With r2SCAN+SOC, we obtain for PoCl (space group C2/m) a valence-band spin splitting of 0.00 meV, a spin-splitting parameter α of the valence band of 0.00 eV Å, a conduction band spin-splitting energy of 0.00 meV and a spin-splitting coefficient αCB of 0.00 eV Å.